First-principles data

* ZnFe2CrO6 in R3: r2SCAN+U formation energy -1.77 eV per atom
* AuO(IO3) in P2_1/m, no spin: GGA-PBE formation energy -0.17 eV per atom
* CaLuAgTe3 in Imm2: r2SCAN meta-GGA formation energy -1.25 eV per atom
* Na2PtTe2 in Cmc2_1: r2SCAN meta-GGA formation energy -0.82 eV per atom